Computed values

- La$_6$ReO$_{12}$ (space group R$\bar{3}$, no. 148): HSE sizes of the largest moments within atomic spheres (Re) 0.47 μB